{"formula": "Ge(100)-(2×1):H,SH (one of each per dimer, SH at the same end of every dimer in a row)", "case": "band of the Ge-S stretch of SH bonded to Ge (2 modes per cell) at the reacting site before the step S-H* + SiMe3(NMe2) → S-SiMe3* + HNMe2, 1.3 nm² cell", "xc": "r2SCAN+rVV10", "bond length averaged over the stretching bonds [Å]": 2.256, "Cartesian spring constant between the bonded atoms along the internuclear axis [eV/Å²]": 9.8}
{"formula": "α-Al2O3 (0001), clean surface", "case": "etch step SF6(g) → 3 F (each on 1 Al) + SF3 (near the surface, with no covalent bond to it), where the SF3 is held as a cation (SF6 breaking its S-F bond), 1.37 nm² cell", "xc": "transition-state theory on rev-vdW-DF2//r2SCAN+rVV10", "remark": "not checked against measurements; a spin crossing wasn't calculated; the saddle may be that of another motion", "log10 of the rate in s⁻¹ at which a free site reacts over the barrier with the gas at 1 Torr, 25 °C": 2.1, "log10 of the rate in s⁻¹ at which a free site reacts over the barrier with the gas at 1 Torr, 250 °C": 3.0, "log10 of the rate in s⁻¹ at which a free site reacts over the barrier with the gas at 1 Torr, 600 °C": 3.7, "base-10 logarithm of the forward rate constant in s⁻¹ at 25 °C, with the adsorbed state as the initial state": 8.4, "base-10 logarithm of the forward rate constant in s⁻¹ at 250 °C, with the adsorbed state as the initial state": 11.0}
{"formula": "orthorhombic antimony(III) selenide", "sg": "Pnma", "case": "Pd_i defect, with the pure elements as reservoirs", "xc": "DFT-HSE06", "remark": "a lower state may be missing; a hybrid suits this metal reservoir poorly; not checked against measurements", "defect formation enthalpy with the Fermi energy at midgap [eV]": 0.15, "thermodynamically stable charge state at EF = E_VBM + Eg/2 [e]": 0.00, "E_form at the VBM (q = +4) [eV]": -1.50, "E_form at the VBM (q = +2) [eV]": -1.13, "E_form at the VBM (q = 0) [eV]": 0.15, "E_form at the VBM (q = -2) [eV]": 2.24}
{"formula": "an extra B atom in amorphous WSi2", "case": "in one cell, at the highest saddle of the easiest endless path, with nearby atoms Si 2.07, Si 2.10, Si 2.11, Si 2.16, W 2.18 Å away, without zero-point energy", "xc": "DFT-r2SCAN", "remark": "not checked against measurements; for H in metallic glasses such barriers are mostly above the measured ones; a learned potential made the glass", "permeation activation energy per atom, from α-rhombohedral B [eV]": 1.61}
{"formula": "(101) surface of α-cristobalite SiO2 with 4.9 fluorine atoms per square nanometer", "case": "etch step (*O)SiF3 + ClF3(g) → *OClF2 + SiF4(g) (ClF3 breaking the last Si-O back bond; once the site has reacted with 2 HF), 1.63 nm² cell", "xc": "r2SCAN+rVV10", "remark": "not checked against measurements; other bonds change too", "E_rxn (non-interacting products minus non-interacting reactants) [eV]": -0.15, "energy of reaction from infinitely separated reactants to surface-bound products prior to desorption [eV]": -0.47}
{"formula": "the aqueous cleavage of the In-N bond of InCl2(H2O)-NHIn(OH)2(H2O) (a cluster model of InN) by HF2⁻", "case": "3 further explicit waters, etchant at 1 mol/L, an alternative to the lowest path found, a path on which the metal first binds the new group", "xc": "ωB97M-V/SMD//B3LYP-D4", "remark": "this method missed its lab check; the metal has fewer neighbors than in many solids, so may react far more easily than its film; the metal may hold too few waters; ωB97M-V's barriers on metals are below measured ones; forms with a further bridge, which can be much lower, were left out", "free energy of activation ΔG_act (25 °C, max. rise from reactants or any prior minimum) [kJ/mol]": 71.8}
{"formula": "HfCpCl2 adsorbed on Hf/N-terminated HfN(100)", "xc": "r2SCAN+rVV10//rev-vdW-DF2", "remark": "the same calculation in rev-vdW-DF2 missed its lab check", "formation energy ΔEf with respect to solid hafnium and gaseous CH4, HCl and H2 [eV]": -0.53}
{"formula": "α-In2Se3-type AlGaSe3 monolayer ordered Se-Al-Se-Ga-Se upward", "case": "the polar form is the one with its fourfold metal below, in a form with sixfold metals and the middle anion off-centre, on its own relaxed lattice", "xc": "DFT (LDA)", "remark": "not checked against measurements", "ΔE_tot w.r.t. the polar polymorph [meV per 5-atom cell]": -139.50}
{"formula": "cubic W (wolfram)", "sg": "Im-3m", "case": "vacancy-mediated osmium diffusion, on W's site, paired with a vacancy of W", "xc": "RPBE on r2SCAN geometries", "remark": "the same calculation in r2SCAN missed its lab check on differences between solutes", "diffusion activation energy at the equilibrium vacancy concentration [eV]": 4.32, "extrinsic diffusion activation energy (fixed vacancy concentration) [eV]": 1.08}
{"formula": "bare Si(100), with buckled dimers (p(2×2))", "case": "one impact of a neutral 50 eV Ar atom, incident at 30° from the normal, on a line that passes 0.69 Å from Si at the top and 1.27 Å from Si 1.4 Å below the top, slab at 0 K, depths below the host's highest atom, negative above it", "xc": "r2SCAN molecular dynamics", "remark": "one trajectory, not a mean", "projectile kinetic energy Ek at time 24.8 fs [eV]": 14.77, "projectile kinetic energy Ek at time 32.3 fs [eV]": 13.36, "projectile kinetic energy Ek at time 94.3 fs [eV]": 1.33, "projectile kinetic energy Ek at time 229.3 fs [eV]": 1.33, "projectile kinetic energy Ek at time 376.3 fs [eV]": 0.75, "projectile kinetic energy Ek at time 520.3 fs [eV]": 1.06}
{"formula": "oxidative addition reaction Pt(CH2CHCH2)2 + H2O → PtH(CH2CHCH2)2(OH) in the gas phase", "xc": "ωB97M-V//ωB97X-D3(BJ)", "Eckart tunneling coefficient of the highest-lying transition state at 100 °C": 2.1, "Eckart tunneling coefficient of the highest-lying transition state at 200 °C": 1.6, "Eckart tunneling coefficient of the highest-lying transition state at 300 °C": 1.4, "Eckart tunneling coefficient of the highest-lying transition state at 400 °C": 1.2}
{"formula": "a-Al2O3/a-SiO2 stack", "case": "Al atom (bonded to 3 O at 1.72 to 1.97 Å and 1 Al at 2.57 Å; 2.6 Å from the defect's centre; 0.7 Å into the amorphous Al2O3 from the interface) at an O vacancy with added H (charge -1; 1.4 Å into the amorphous Al2O3 from the interface) in a stack", "xc": "HSE06 ΔSCF", "remark": "atoms' shifts narrowly missed their lab check; one small model of the interface; includes a wider rearrangement of the stack; the frozen core made Al's shifts 12% off in test molecules", "Al 2p core-level shift with respect to the mean binding energy in the interior of a-Al2O3 without the defect [eV]": -1.09}
{"formula": "amorphous In-Ga-Zn oxide (In:Ga:Zn = 3:1:2)", "case": "O atom (bonded to 3 In and 1 Zn; 2.69 Å from the defect) at an O vacancy with one H 2.1 Å away (charge -1; as H on metal; the missing O was bonded to 3 In; the metals nearest to the vacant site are In at 1.8 Å, In at 2.1 Å, In at 2.5 Å, In at 3.7 Å and In at 3.7 Å)", "xc": "DFT-r2SCAN", "remark": "such values missed their lab check; a learned potential made the glass; the structure isn't a minimum in HSE06; it may ionize in a larger cell; metals trap two of the electrons, and in HSE06 such forms are almost never as stable as charge +1", "¹⁷O quadrupolar coupling constant C_Q [MHz]": 0.98, "asymmetry parameter η of the electric field gradient tensor": 0.76}
{"formula": "reaction CoCp(CO)2* → CoCp(CO)* + CO* on Si-terminated CoSi2(111) precovered with 6.1 I per nm²", "case": "1.49 nm² cell", "xc": "harmonic transition-state theory on rev-vdW-DF2", "remark": "this method missed its lab check on clean surfaces' barriers; the layer rearranges into a higher form than its reference, and a lower one may exist; the search may have missed a lower arrangement of the layer; may be too fast, as any rise to the separated fragments isn't counted", "log10 of the forward rate constant in s⁻¹ at 200 °C": -4.2, "log10 of the forward rate constant in s⁻¹ at 300 °C": -1.8, "log10 of the forward rate constant in s⁻¹ at 400 °C": -0.2, "log10 of the reactive sticking probability at 300 °C, assuming no blocking by the layer": -14.6}
{"formula": "amorphous In-Ga mixed oxide with a molar In-to-Ga ratio of 1:1", "case": "O atom (bonded to 2 In and 1 Ga; 2.97 Å from the defect) (the higher in coupling of 2 such) at an O vacancy (charge +2; the missing O was bonded to 1 In and 2 Ga; nearest metals Ga at 1.7 Å, Ga at 1.8 Å, In at 2.1 Å, Ga at 2.9 Å and Ga at 3.2 Å)", "xc": "DFT-r2SCAN", "remark": "such values missed their lab check; a learned potential made the glass; includes a lasting rearrangement of the glass", "¹⁷O quadrupolar coupling constant C_Q [MHz]": 5.92, "asymmetry parameter η of the electric field gradient tensor": 0.28}
{"formula": "a free-standing (101) film of 6 cation layers cut from rutile (P42/mnm) GeO2", "case": "2×1 cell, with 6 H2O taken up on each face per 46 Å² cell", "xc": "LDA on r2SCAN+rVV10 geometries", "remark": "not checked against measurements; some molecules are loosely bound and turn easily; sensitive to the arrangement of H", "magnitude of the vacuum-level step across the film [eV]": 0.00}
{"formula": "amorphous 1:2:1 indium-gallium-zinc oxide", "case": "O atom (of a hydroxyl; neighbours Ga at 1.89 Å (which has 4 O), Ga at 1.99 Å (5 O); H at 0.980 Å; 0.98 Å from the defect) at interstitial H (charge -1; as a hydroxyl; nearest metals Ga at 2.4 Å, Ga at 2.4 Å, In at 2.8 Å, Ga at 2.9 Å and Ga at 3.0 Å)", "xc": "LAK ΔSCF on r2SCAN geometries", "remark": "a learned potential made the glass; it may ionize in a larger cell; metals trap two of the electrons, and in HSE06 such forms are almost never as stable as charge +1; includes a lasting rearrangement of the glass; without the cell's charged background, about 0.2 eV higher per unit of positive charge", "XPS chemical shift ΔEb of the O 1s level relative to its mean in the defect-free film [eV]": 2.26}
{"formula": "the aqueous cleavage of the Si-O bond of Si(CH3)(OH)2-OSiH3 (a cluster model of a low-k organosilicate) by water (helped by F⁻)", "case": "3 further explicit waters, etchant at 1 mol/L, associative path", "xc": "PBE0-D3(BJ)/SMD//B3LYP-D4", "remark": "this method missed its lab check", "free energy of activation ΔG_act (25 °C, max. rise from reactants or any prior minimum) [kJ/mol]": 87.4, "log10 of the per-bond transition state theory rate in s⁻¹ at 25 °C in 1 M etchant": -2.5}
{"formula": "hydroxylated (001) surface of monoclinic HfO2 with 7.6 bridging OH groups per nm²", "case": "adsorbed product of the step O-H* + Ta(NMe2)5 → O-Ta(NMe2)4* + HNMe2, coverage 0.95 per nm²", "xc": "r2SCAN on r2SCAN+rVV10 geometries", "remark": "the product may have lower forms", "adsorption-induced vacuum level shift ΔE_vac (relative to the surface without adsorbate) [eV]": -0.75}
{"formula": "interstitial Ni in a-SiCN:H with 21 at.% H", "case": "mean over cells' lowest sites", "xc": "PBEsol on r2SCAN geometries", "remark": "not checked against measurements; the glass is a bond-switching model; the guest binds to a flaw of the glass in some cells; charge or spin leaves the guest in some cells; inside a band", "charge-state transition level (2+/3+) referenced to the VBM [eV]": -0.53}
{"formula": "amorphous Si2N2O with 1.7 NH2, 3.4 OH and 3.4 NH per nm²", "case": "etch step (*N)(*O)2SiF + HF(g) → (*N)(*O)SiF2 + *OH (HF breaking the Si-O back bond, with a neighbouring group of the surface as the proton's relay), at the Si that starts bonded to F at 1.59, O at 1.62, O at 1.62 and N at 1.70 Å, whose 1.62 Å bond breaks, 1.18 nm² cell", "xc": "r2SCAN+rVV10", "remark": "its edge-sharing tetrahedra may be unusually reactive; one patch of a glass that a learned potential made; one site of one small amorphous model; the surface is metastable, as it has a lower form", "calculated E_gap (thin slab, incl. surface states, products adsorbed) [eV]": 4.47}
{"formula": "adsorbate-free β-Ga2O3(010)", "case": "Cl atom (bonded to 2 Ga of the surface) of reacted SiH2Cl2 (split into SiH2 (on O) and 2 × Cl (on Ga)), coverage 0.73 per nm²", "xc": "r2SCAN ΔSCF on r2SCAN+rVV10 geometries", "remark": "not checked against measurements; the surface is metastable, as it has a lower form; other products may be lower", "Cl 2p3/2 binding energy shift relative to Cl bonded to Si in gas-phase SiH2Cl2 [eV]": -0.92, "Cl 2p3/2 BE shift, initial-state part (reference: Cl bonded to Si in gas-phase SiH2Cl2) [eV]": 0.92, "core-hole screening part of the Cl 2p3/2 CLS relative to Cl bonded to Si in an isolated SiH2Cl2 molecule [eV]": -1.84}
{"formula": "cubic Cu (copper)", "sg": "Fm-3m", "case": "Zn impurity on the (111) surface, unreconstructed, with the A step (close-packed, with a square microfacet), on the vicinal (557) surface with terraces 12.4 Å wide, one Zn per 7.6 Å of step, with Zn attached to the step as an adatom", "xc": "DFT-PBEsol", "height relative to the unrelaxed step edge [Å]": -0.11, "signed horizontal distance from the ideal, unrelaxed step edge (downhill positive) [Å]": 2.10, "minimum Zn-Cu distance [Å]": 2.44}
{"formula": "cubic Ta (tantalum metal)", "sg": "Im-3m", "case": "iron hopping between interstitial positions", "xc": "optB86b-vdW on r2SCAN geometries", "remark": "the same calculation in r2SCAN missed its lab check", "height of the highest saddle point above the substitutional configuration of the diffusing atom [eV]": 2.78}
{"formula": "hexagonal TaN (tantalum mononitride)", "sg": "P-6m2", "case": "chlorine hopping between interstitial positions, at rest Cl takes a site of N and pushes that atom out", "xc": "PBEsol on rescaled r2SCAN geometries", "remark": "not checked against measurements; the small cell strains the interstitial, raising its energy; the small cell strains the saddle, raising its energy; a lower path may have been missed; reaching this path from the most stable site may cost more", "[001] migration barrier ΔE_mig without zero-point vibrational energy (ZPVE) [eV]": 3.55, "Em along [001] (incl. r2SCAN ZPE) [eV]": 3.53}
{"formula": "amorphous Ga-Zn oxide (Ga:Zn = 1:2)", "case": "O atom (bonded to 1 Ga and 3 Zn at 1.85 to 2.12 Å), defect-free, quenched sample 6", "xc": "DFT-r2SCAN", "remark": "such values missed their lab check; a learned potential made the glass", "¹⁷O quadrupolar coupling constant C_Q [MHz]": 3.19, "asymmetry parameter η of the electric field gradient tensor": 0.66}
{"formula": "gas-phase dissociative ionization PdF(hfac) + e⁻ → PdF + hfac⁺ (rearranged) + 2 e⁻", "case": "hfac: hexafluoroacetylacetonato", "xc": "r2SCAN-D4//ωB97X-D3(BJ)", "remark": "not checked against measurements", "thermochemical threshold at 0 K [eV]": 13.35}
{"formula": "perovskite BaTiO3 with Ba partly replaced by 1 La and 1 K in 8 formula units", "case": "lowest arrangement found, stress-free, space group Cm, pseudocubic axes a ≤ b ≤ c, single domain at 0 K and fixed strain", "xc": "DFT (LDA)", "remark": "the same calculation in r2SCAN+rVV10 missed its lab check; functionals disagree over twofold along one direction; the cell is polar, so this may be a frozen ferroelectric's response", "lowest eigenvalue of ε(0)": 86.6, "intermediate principal value of the static permittivity tensor": 185, "maximum static dielectric eigenvalue ε_max": 209}
{"formula": "loss of NH2 from Mo((CH3)3CN)2(NH2)* to give Mo((CH3)3CN)2* + NH2* on Mo/N-terminated β-Mo2N(001)", "xc": "harmonic transition-state theory on r2SCAN+rVV10//rev-vdW-DF2", "remark": "the same calculation in rev-vdW-DF2 missed its lab check on barriers; the program warned about an electronic state", "log10 of the forward rate constant in s⁻¹ at 200 °C": 8.4, "log10 of the forward rate constant in s⁻¹ at 300 °C": 9.3, "log10 of the forward rate constant in s⁻¹ at 400 °C": 10.0, "log10 kb (s⁻¹ per site, unit coverages) at 300 °C": 6.9}
{"formula": "amorphous Ga-Zn mixed oxide with a molar Ga-to-Zn ratio of 2:1", "case": "O atom (bonded to 2 Ga and 1 Zn; to 2 Ga without the defect; 3.09 Å from the defect) at an O vacancy holding one H (charge -1; as H on metal; the missing O was bonded to 3 Ga; nearest metals Ga at 1.5 Å, Ga at 2.0 Å, Zn at 2.7 Å, Ga at 2.8 Å and Zn at 3.4 Å)", "xc": "HSE06 on r2SCAN geometries", "remark": "such values missed their lab check; a learned potential made the glass; metals trap two of the electrons", "¹⁷O quadrupolar coupling constant C_Q [MHz]": -4.19}
{"formula": "gaseous TaCl4(NiPr2)⁻", "case": "doublet, anion of: tetrachloro(diisopropylamido)tantalum", "xc": "ωB97X-D3(BJ)", "Hirshfeld atomic charge of Ta [e]": 0.46, "minimum Hirshfeld charge on a single Cl atom [e]": -0.35, "most positive stockholder (Hirshfeld) charge of any Cl atom [e]": -0.27, "q_Hirsh(NiPr₂) [e]": -0.18, "Hirshfeld spin population ρ_spin(Ta)": 0.78, "minimum Cl atomic spin population (Hirshfeld)": 0.04}
{"formula": "a free-standing (0001) film of 4 cation layers cut from hexagonal (P-3m1) La2O3", "case": "indexed on a 3.9 × 3.9 × 6.1 Å cell, 2×2 cell, with 1 × (O replaced by 2 Cl) on each face per 53 Å² cell", "xc": "r2SCAN+rVV10", "remark": "not checked against measurements; the film left that phase as it relaxed, and what it became depends on the search; the k-mesh can miss a band edge", "average ionization potential of the two surfaces [eV]": 6.70, "depth of the conduction band minimum below the vacuum level, averaged over both faces [eV]": 2.91, "calculated band gap (counting any surface states) [eV]": 3.8}